First-principles data

At the r²SCAN level, PdPtNi₆ (P6̄m2) (1/1 SL) shows a formation energy of 0.0 eV/atom. According to r²SCAN, WAl₅ (P6₃22) has a formation energy of -0.2 eV/atom. According to PET-MAD-S 1.6 (machine-learned potential), TiB (Pnma) has a formation energy of -0.9 eV/atom. In the lab, it shows a formation enthalpy of -38.3 kcal/mol (298 K, high-temperature equilibrium). According to PET-OMAD-S (machine-learned potential), Cu₂Sn (Pnma) has a formation energy of 0.1 eV/atom. At the GGA-PBEsol level, AlAs (P4₂/mnm) shows a formation energy of -0.4 eV/atom. As measured, AlAs (F-43m) has a formation enthalpy of -27.8 kcal/mol (298 K). At the SevenNet-l3i5 (machine-learned potential) level, Sr₂AlInSn₃ (C2/m) (2/2 SL) shows a formation energy of -0.4 eV/atom. According to r²SCAN, WIr₂ (C2/m) has a formation energy of -0.2 eV/atom. At the r2SCAN-L level, CsTlPdSe₂ (Imm2) (remark: doubtful: it includes the strain energy of another functional's geometry) shows a formation energy of -0.7 eV/atom. According to HSE, MgHfNbC (P2/c) (2 + 2 superlattice) has a formation energy of -0.5 eV/atom. According to r²SCAN, Ta₂RhCu₅ (Amm2) has a formation energy of 0.0 eV/atom. At the vdW-DF-C09 level, L10 TaIr (remark: doubtful: it includes the strain energy of another functional's geometry) shows a formation energy of -0.6 eV/atom. At the GGA-PBEsol level, ordered TiMoGe₀.₅Si₀.₅ (P4mm) shows a formation energy of -0.3 eV/atom. According to r2SCAN+rVV10, Ta2Co (I4/mcm) (remark: doubtful: it includes the strain energy of another functional's geometry) has a formation energy of -0.2 eV/atom. According to r²SCAN, Ni2PdPtSi2 (P4mm) (1 + 1 superlattice) has a formation energy of -0.7 eV/atom. At the MACE-MPA-0 (machine-learned potential) level, Pd₄Au (Immm) shows a formation energy of 0.0 eV/atom. At the r²SCAN level, MoAs₂ (C2/m) shows a formation energy of -0.3 eV/atom. At the HSE level, Ba₂AuAs (Fm3̄m) shows a formation energy of -1.0 eV/atom. According to MACE-MPA-0 (machine-learned potential), Fe₃Co₄Cu (P4/mmm) has a formation energy of 0.0 eV/atom. At the r²SCAN level, Sc₂GeTe (R3̄m) shows a formation energy of -1.2 eV/atom. At the GGA-PBEsol level, PtAuAl (Cmme) (2/2 SL) shows a formation energy of -0.6 eV/atom. According to HSE, CdZn₂BiSb (P3̄m1) (2/2 SL) (remark: doubtful: it includes the strain energy of another functional's geometry) has a formation energy of 0.0 eV/atom. According to PET-OMAD-S (machine-learned potential), Ti2Nb2C3 (C2/m) has a formation energy of -0.8 eV/atom. According to SOGGA11, ordered CoAlSi₀.₅Ge₀.₅ (P4mm) (1/1 SL) (remark: doubtful) has a formation energy of -0.5 eV/atom. According to GGA-PBEsol, Nb₆CoRh (P4̄m2) (2/2 SL) has a formation energy of -0.2 eV/atom. According to GGA-PBEsol, Ga₂VPO₈ (P4̄) (2/2 SL) has a formation energy of -2.2 eV/atom. According to MS2, Al2Ga2Se3STe2 (Cm) (1 + 1 superlattice) (remark: doubtful: it includes the strain energy of another functional's geometry) has a formation energy of -0.7 eV/atom. At the GGA-PBEsol level, TiRh₄ZnCdAl (P4mm) (2/2 SL) shows a formation energy of -0.7 eV/atom. According to GGA-PBEsol, Mn₂FeGe (F4̄3m) (remark: doubtful) has a formation energy of -0.2 eV/atom. At the PET-OMat-S (machine-learned potential) level, Ti₄Sn₂CP (P3̄m1) (1/1 SL) shows a formation energy of -0.7 eV/atom. According to rVV10, NbSeSH (R3m) (2/2 SL) has a formation energy of -0.8 eV/atom. At the GGA-PBEsol level, CdRu₂P (Cmcm) shows a formation energy of -0.3 eV/atom. At the rev-vdW-DF2 level, HfS₂ (P6₃/mmc) shows a formation energy of -1.5 eV/atom.